Calculated properties

With SCAN, we obtain for rhombohedral Mg₅SSeTe₃ (space group #160) (remark: doubtful: it includes the strain energy of another functional's geometry) a ΔH_f of -1.17 eV/atom.

With rev-vdW-DF2, we obtain for SnPt2S3Se3 (space group Cm) a ΔH_f of -0.44 eV/atom.

Calculations on cubic Ca₃GeO₅ (space group #215) with rSCAN yield a ΔH_f of -2.75 eV/atom.

With MACE-MPA-0 (machine-learned potential), we obtain for trigonal Mn₆SSeTe₄ (space group #156) a ΔH_f of -0.22 eV/atom.

With r²SCAN, we obtain for monoclinic InAl₂GaAs₂P₂ (space group #8) a ΔH_f of -0.52 eV/atom.

Calculations on monoclinic Pd₃Co₂In₂ (space group #12) with PET-OMat-S (machine-learned potential) yield a ΔH_f of -0.17 eV/atom.

With SevenNet-0 (machine-learned potential), we obtain for cubic Ru₃Cd₇ (space group #229) a ΔH_f of 0.24 eV/atom.

With SevenNet-0 (machine-learned potential), we obtain for hexagonal Cd₃S₂Te (space group #186) a ΔH_f of -0.56 eV/atom.

Calculations on orthorhombic BaLuLiS₂Te (space group #63) with GGA-PBEsol yield a ΔH_f of -1.71 eV/atom.

With rMS-RPBEl, we obtain for monoclinic Pb₅SnSe₄Te₂ (space group #6) (remark: doubtful: it includes the strain energy of another functional's geometry) a ΔH_f of -0.28 eV/atom.

With PET-OMat-S (machine-learned potential), we obtain for tetragonal TaCo₄Si₅ (space group #123) a ΔH_f of -0.35 eV/atom.

With r²SCAN-L, we obtain for tetragonal Au₂WS₄ (space group #121) (remark: doubtful: it includes the strain energy of another functional's geometry) a ΔH_f of -0.27 eV/atom.

With GGA-PBEsol, we obtain for orthorhombic BaIr₂Ga₅ (space group #71) a ΔH_f of -0.50 eV/atom.

With GGA-PBEsol, we obtain for NbNi3Si2 (space group C2/m) a ΔH_f of -0.61 eV/atom.

Calculations on C22H15F2O6P (space group P1) with PBEsol+D3(BJ) (remark: doubtful: it includes the strain energy of another functional's geometry) yield a ΔH_f of -0.29 eV/atom.

With GGA-PBEsol, we obtain for Ba2CaWO6 (space group C2/m) a ΔH_f of -2.93 eV/atom.

With GGA-PBEsol, we obtain for NbMo2Ge2Si4 (space group Fmm2) a ΔH_f of -0.46 eV/atom.

With r²SCAN, we obtain for MgTiO3 (space group R-3c) a ΔH_f of -3.17 eV/atom. In experiments on MgTiO3 (R-3), the formation enthalpy is -1576.2 kJ/mol.

With GGA-PBEsol, we obtain for CaMgCd2Al2 (space group P-3m1) a ΔH_f of -0.15 eV/atom.

Calculations on monoclinic Fe₆CoNi₅ (space group #10) with MS1 (remark: doubtful: it includes the strain energy of another functional's geometry) yield a ΔH_f of -0.08 eV/atom.

Calculations on tetragonal Ca₅Au₄Ga (space group #123) with OFR2 (remark: doubtful: it includes the strain energy of another functional's geometry) yield a ΔH_f of -0.68 eV/atom.

With r²SCAN, we obtain for hexagonal FePdS₂ (space group #187) a ΔH_f of -0.28 eV/atom.

Calculations on CuAg6Sb2 (space group P-62m) with SG4 yield a ΔH_f of 0.14 eV/atom.

Calculations on trigonal Ba₃CaRu₂O₉ (space group #164) with MACE-MPA-0 (machine-learned potential) yield a ΔH_f of -2.20 eV/atom.

Calculations on monoclinic NbIr₂ (space group #12) with GGA-PBEsol yield a ΔH_f of -0.41 eV/atom.

Calculations on L12-ordered AgCu₃ with HSE (remark: doubtful: it includes the strain energy of another functional's geometry) yield a ΔH_f of 0.08 eV/atom.

Calculations on monoclinic C₁₆H₁₂S₂ (space group #4) with DFT-LDA (remark: doubtful: it includes the strain energy of another functional's geometry) yield a ΔH_f of -0.02 eV/atom.

With GGA-PBEsol, we obtain for monoclinic CuAg₃Cd₂Ge₂S₄Se₄ (space group #5) a ΔH_f of -0.31 eV/atom.

With LAK, we obtain for Cd2Zn2SeTe3 (space group Pmm2) (remark: doubtful: it includes the strain energy of another functional's geometry) a ΔH_f of -0.64 eV/atom.

Calculations on GeSbTe3 (space group R-3) with r²SCAN+D3(BJ) yield a ΔH_f of -0.11 eV/atom.

With PET-OMat-S (machine-learned potential), we obtain for Ge3Bi2Se3Te3 (space group R3m) (remark: doubtful: it includes the strain energy of another functional's geometry) a ΔH_f of -0.16 eV/atom.

Calculations on hexagonal Y₃CuAg₂Mg₃ (space group #189) with PET-MAD-S 1.6 (machine-learned potential) yield a ΔH_f of -0.28 eV/atom.